Calculations on rhombohedral CuLa2O5Y in R3m with DFT-r2SCAN yield an energy of formation of -3.16 eV/atom.
Calculations on FeOCl2 in Immm with r²SCAN+U+rVV10 yield an energy of formation of -0.74 eV/atom.
With DFT-r2SCAN, we obtain for monoclinic Mo2N5Y in P21/c an energy of formation of -0.72 eV/atom.
Calculations on Si2S5 in Cmcm with r²SCAN+rVV10 yield an energy of formation of -0.53 eV/atom.
Calculations on orthorhombic Fe2Pd3 in Cmcm with DFT-r2SCAN yield an energy of formation of -0.11 eV/atom.
With r²SCAN+rVV10, we obtain for Cd2SnSiAs4 in I-4 an energy of formation of -0.18 eV/atom.
With DFT-r2SCAN, we obtain for rhombohedral Be17Os2 in R-3m an energy of formation of -0.15 eV/atom.
Calculations on triclinic MnN5Zr3 in P1 with DFT-r2SCAN yield an energy of formation of -1.45 eV/atom.
With DFT-r2SCAN, we obtain for La5CuTi2O7S5 in Pmm2 an energy of formation of -2.84 eV/atom.
Calculations on tetragonal Br2Xe in P4/m with r²SCAN+rVV10 yield an energy of formation of -0.05 eV/atom.
With DFT-r2SCAN, we obtain for rhombohedral Al3GeNi in R3m an energy of formation of -0.21 eV/atom.
With DFT-HSE06, we obtain for pyrochlore Cd2O7Os2 an energy of formation of -1.05 eV/atom.
Calculations on tetragonal CuIn5Sr in I4/mmm with DFT-r2SCAN yield an energy of formation of -0.29 eV/atom.
Calculations on LaLuCu2O6 in Pmn21 with r²SCAN+U yield an energy of formation of -2.23 eV/atom.
Calculations on monoclinic SnTi2Zn3 in Pm with DFT-r2SCAN yield an energy of formation of -0.20 eV/atom.
With DFT-r2SCAN, we obtain for trigonal Ba2O3Sn in P-3 an energy of formation of -2.42 eV/atom.
With DFT-r2SCAN, we obtain for cubic CNi2Ti4 in Fd-3m an energy of formation of -0.56 eV/atom.
With DFT-r2SCAN, we obtain for BaLa5Ir3 in Pbca an energy of formation of -0.65 eV/atom.
Calculations on monoclinic CdGa2O6Zr in C2/c with DFT-r2SCAN yield an energy of formation of -2.38 eV/atom.
Calculations on tetragonal BiGeO5Sn in I41 with r²SCAN+rVV10 yield an energy of formation of -1.67 eV/atom.
Calculations on orthorhombic AuGaO5Si in Pnnm with DFT-r2SCAN yield an energy of formation of -1.70 eV/atom.
Calculations on orthorhombic MgS6Sc2Ta in Imma with r²SCAN+rVV10 yield an energy of formation of -1.77 eV/atom.
Calculations on cubic FeGaLiNb in F-43m with DFT-r2SCAN yield an energy of formation of -0.14 eV/atom.
Calculations on trigonal BPt2Ta in P-3m1 with DFT-r2SCAN yield an energy of formation of -0.65 eV/atom.
With r²SCAN+U+rVV10, we obtain for TiW2O7 in P-1 an energy of formation of -2.46 eV/atom.
Calculations on SrCu4As2 in R-3m with DFT-r2SCAN yield an energy of formation of -0.41 eV/atom.
Calculations on orthorhombic CuGaO5V in Pnma with r²SCANh yield an energy of formation of -1.95 eV/atom.
Calculations on YThAu2AlSn in P-4m2 with DFT-r2SCAN yield an energy of formation of -0.79 eV/atom.
With DFT-r2SCAN, we obtain for orthorhombic BCo2Mn in Immm an energy of formation of 0.00 eV/atom.
With r²SCAN+rVV10, we obtain for orthorhombic AgNiPS4 in Pnma an energy of formation of -0.32 eV/atom.
Calculations on NbSeO4 in P-1 with r²SCAN+rVV10 yield an energy of formation of -1.94 eV/atom.
Calculations on tetragonal LaMnNiSi2 in P4/nmm with DFT-r2SCAN yield an energy of formation of -0.72 eV/atom.